With DFT-LDA, we obtain for orthorhombic SSeTi (I2₁2₁2₁) (+2% uniaxial strain along [010]) a cell volume per atom of 24.1 A^3/atom.